First-principles data

MACE-MPA-0 (machine-learned potential) predicts that AlIr6Mg5 (Immm, no. 71) has a volume of 15.0 Å³/atom.